Formula  Space group  Theory  Enthalpy of formation [eV per atom]
LiAg<sub>2</sub>SbSe<sub>4</sub>  P-42m  WC  -0.15
SrPdCuZn  R3m  PBEsol  -0.36